Calculated properties

[r²SCAN+rVV10] methylated amorphous SiO₂ with 2.8 Si-CH₃/nm² and 1.4 OH/nm² (model of SiOCH), reaction C4H10O3P* + H* → BuPO3H2 at a full inhibitor layer of butylphosphonic acid (bound by BuPO3H2 + OH* → PC4H10O3* + H2O; 0.7 per nm²), 1.45 nm² supercell (remark: one patch of a glass that a learned potential made; the saddle may be that of another motion; the slab may have a lower form): Bader charge on the reacting Si atom in the transition state = 3.33 e, Bader charge on the reacting H atom in the transition state = 0.61 e
[r²SCAN+rVV10] β-Si₃N₄(0001) surface with 6.0 NH₂ groups and 6.0 NH groups per nm², etch step (*N)2(*NH)Si(CH3) + H2O(g) → (*N)2Si(CH3)(OH)···*NH2 (H2O adding across the Si-N back bond (to *NH)), 1.50 nm² surface cell (remark: charges from the smooth valence density): Bader charge on the reacting Si in the TS = 3.00 e, Bader charge on the reacting N in the TS = -1.92 e, Bader charge on the reacting O in the TS = -1.40 e, Bader charge on the reacting H in the TS = 0.57 e